First-principles data

RhNi₃Al₄(110) surface [P4/mmm], t_film = 6.1 Å by hybrid DFT (HSE06) → theoretical band gap 0.00 eV
Mg₃Rh₃In [R3̄m], neutral point defect Rh_Mg, 28-atom simulation cell, with respect to the elemental phases by SCAN+rVV10 (remark: doubtful: it includes the strain energy of another functional's geometry) → defect formation energy 2.23 eV